Calculated properties

Q: What does a learned potential, on a structure that the potential relaxed and DFT didn't give for CuAl3Te5 [P1]?
A: The volume by a learned potential, on a structure that it relaxed and DFT didn't is 28.94 Å³ per atom, the formation energy by a learned potential, on a structure that it relaxed and DFT didn't is -0.527 eV per atom and the energy above rivals by a learned potential, on a structure that it relaxed and DFT didn't is 2 meV per atom.

Q: What does DFT (r2SCAN) give for Mo2CoNiPt3 [Imm2]?
A: The energy of formation is -0.2 eV per atom.

Q: What does DFT (r2SCAN) give for MnGe [P213]?
A: The volume is 14 Å³ per atom.

Q: What does r²SCAN+U give for Cu2CrO5 [I4_1/a]?
A: The largest atomic moment is 0.66 μB, the magnetisation is 0.00 T and the lead of parallel spins over the best other order is -9 meV per magnetic atom.

Q: What does DFT (r2SCAN) give for the (100) facet of FeAl3 (iron trialuminide) [P4/mmm]?
A: The surface energy is 1.3 J/m².

Task: estimate the r²SCAN+rVV10 result for In2S3 (indium sulfide) [P-31m].
Answer: calculated least direct gap 1.34 eV
In the lab, In2S3 (β, I41/amd) shows a smallest direct gap of 2.03 eV (300 K, optical).

Q: What does DFT (r2SCAN) give for Mn3Te4 [C2/m]?
A: The shear modulus is 16 GPa and the Young's modulus is 44 GPa.

Task: estimate the DFT (r2SCAN) result for La2Mn3ZnGe4 [P-4m2].
Answer: energy of formation -0.6 eV per atom

Q: What does r²SCAN+U+rVV10 give for Ba4ZnScOsMoO12 [P4/mmm]?
A: The gain of a spin spiral over the lowest collinear order is 0.0 meV per magnetic atom, the share of a twist's cost that competing couplings take away is 25 %, the angle from collinear of the spiral's nearest spins that turn is 0.00 ° and the twist of the spin spiral is 0 ° per nm.

Task: estimate the r²SCAN+rVV10 result for AgCd2AlS4 [Cmmm].
Answer: energy of formation -0.7 eV per atom

Q: What does r²SCAN+U give for Mo2O5 (molybdenum pentoxide) [Cccm]?
A: The bulk modulus is 39 GPa.

Q: What does r²SCAN+rVV10 give for MgZrAs2Se6 [R3]?
A: The volume is 24 Å³ per atom.

Q: What does r²SCAN+rVV10 give for CsScGeSe4 [I-4]?
A: The volume is 32 Å³ per atom.

Q: What does DFT (r2SCAN) give for Y8Si [P2_1/c] (spin-restricted)?
A: The volume is 31 Å³ per atom.

Task: estimate the DFT (r2SCAN) result for NaCaCd2GeBi [P21/m].
Answer: shear modulus 24 GPa and Young's modulus 60 GPa

Task: estimate the hybrid DFT (HSE06) result for AlPO4 (aluminum phosphate) [Fddd].
Answer: calculated least direct gap 7.42 eV